First-principles data

ordered Ba0.25Ca0.75O (P4/mmm) | HSE06 | calculated density 4.170 g/cm3 | mean nearest-neighbor separation 2.369 Å | unit cell dimension a 3.576 Å | lattice parameter c 10.02 Å | ⟨dNN⟩ (O site, 6-fold coordination) 2.520 Å
NaGaAs (C2/m), ε_biax = -3% in the (001) plane | HSE06 | longest As–neighbour distance in the first coordination sphere 3.068 Å | lattice strain Δd/d0 of the (001) planes 2.808 %
hexagonal Ge2Bi2Te5 | HLE16 | calculated band-gap energy 1.1 eV
BaZnAsF (P4/nmm) | PBEsol (remark: doubtful: the k-mesh, or the interpolation on it, may be too coarse) | GH 22.61 GPa | E_Hill 59.81 GPa | C44 14.67 GPa
SrAgO2 (P4/mmm), +1.6% strain applied along the [001] axis | BEEF-vdW (remark: without LO-TO splitting) | highest optical phonon frequency at Γ 514 1/cm
Sc2ZrAl6 (P6/mmm) | PET-OMat-S (machine-learned potential) | C44 73.56 GPa | Poisson's ratio (Hill) 0.216 | polycrystalline longitudinal elastic wave velocity vl 7.133 km s⁻¹ | vt (polycrystal) 4.291 km s⁻¹ | ΘD (elastic) 536.3 K
ordered Mg0.875Zn0.125 (P-6m2) | HSE06 | calculated band-gap energy 0.0 eV
PbZn3S3Te (P3m1), keeping the HgZn3S3Te lattice | GW (G0W0 from HSE06) | calculated smallest direct gap 2.048 eV
TaTi4CN4 (P3m1) | rSCAN (remark: doubtful: it includes the strain energy of another functional's geometry) | formation enthalpy -1.3 eV/atom
ZrRuNiMg (F-43m) | r2SCAN+rVV10 | calculated band-gap energy 0.0 eV
ordered Si0.75Sn0.25 (C2/m) | HSE06 (remark: without LO-TO splitting) | highest optical phonon frequency at Γ 488 1/cm
NbMn4Al (F-43m) | HSE06 (remark: without LO-TO splitting) | highest optical phonon frequency at Γ 408 1/cm